{"compound": "Sr2SnPbH12", "space_group": "R-3", "method": "DFT (LDA)", "volume [Å³ per atom]": 11}
{"compound": "CoNi7Pd3Pt", "space_group": "Pmm2", "method": "DFT-PBEsol", "volume [Å³ per atom]": 12}
{"compound": "CoIr3La2", "space_group": "R-3m", "method": "r2SCAN+rVV10", "volume [Å³ per atom]": 18}
{"compound": "BBaN3Pb2", "space_group": "P4/mmm", "method": "DFT-PBEsol", "volume [Å³ per atom]": 19}